Simulation summary

β-Si$_{3}$N$_{4}$(0001) surface with 6.0 NH$_{2}$ groups and 6.0 NH groups per nm², etch step (*N)2(*NH)Si(CF3) + HF(g) + H2O(g) → (*N)2SiF(CF3) + *NH2 + H2O(g) (HF breaking the Si-N back bond (to *NH), with H2O as the proton's relay), 1.50 nm² surface cell by r²SCAN+rVV10 (remark: this method missed its lab check on barriers; a lower path may exist; the path runs on past a lower adduct) → transition-state energy (relative to the separated reactants) 0.79 eV, reverse barrier (from an intermediate) 1.29 eV
hydroxylated (101) face of α-cristobalite (SiO$_{2}$) bearing 4.9 Q³ silanols per nm², etch step (*O)3SiF + HCl(g) + NH3(g) → (*O)2SiClF + *OH + NH3(g) (HCl breaking the Si-O back bond, with NH3 as the proton's relay), 1.63 nm² surface cell by HSE06-D3(BJ)//r²SCAN+rVV10 with a CCSD(T) cluster correction (remark: r2SCAN+rVV10 missed its lab check on barriers; a higher saddle may lie on the way; the saddle covers only a later part of the step) → transition-state energy (relative to the separated reactants) 0.41 eV
Si(110):H (1 H per top Si), etch step (*Si)(*SiH)2Si• + FNO(g) → (*Si)(*SiH)2SiF + NO(g) (the dangling bond taking F from FNO), 1.25 nm² surface cell by HSE06-D3(BJ)//r²SCAN+rVV10 with a ωB97M-V cluster correction (remark: r2SCAN+rVV10 missed its lab check on barriers; other bonds change too; semilocal DFT tends to lower or remove radicals' barriers) → transition-state energy (relative to the separated reactants) -0.99 eV
non-crystalline GeSe$_{2}$, reaction Ge-Se + H2O → Ge-OH + H-Se of one molecule with one Ge-Se bond, one bond selected for low E$_{TS}$, r = 2.41 Å, CN(attacked Ge) = 4 Se, CN(leaving Se) = 2 Ge, θ(Ge–Se–Ge) = 108° by PBE0-D3(BJ) on r²SCAN+rVV10 geometries (remark: barely checked against measurements; a learned potential made the glass; probably about 0.2 eV too low, to judge by coupled cluster on molecules; the highest of 2 saddles) → transition-state energy (relative to the free gas and the empty glass) 0.40 eV, activation barrier (from the molecule's lowest state beside the bond) 0.80 eV